Calculated properties

According to HSE06, the (Ge_Al + Hf_Al) complex in 2H-aluminum nitride (charge -1, spin 1/2, about Cs symmetry, nucleus: Al with 4 N at 1.86 to 1.90 Å, 3.33 Å from the atom with the most spin, mean of 2 alike) (remark: the isotropic part lacks core polarization) has an isotropic ²⁷Al hyperfine coupling a of 25.3 MHz and an axial ²⁷Al hyperfine coupling b (A∥ = a + 2b) of 1.49 MHz.